## Be4B6O13 (R3m)
HSE results
energy of formation: -2.60 eV per atom

## SrRh2Bi2 (P4/nmm), (102) surface plane
r²SCAN+rVV10 results
work function: 3.58 eV

## Mn2Cr5SbO12 (P-3m1), (01-12) surface plane
r²SCAN results
remark: may be polar
surface energy: 1.51 J/m²

## KBa6CaBi3Te3 (R3), (3-1-21) surface plane
r²SCAN+rVV10 results
surface energy: 0.57 J/m²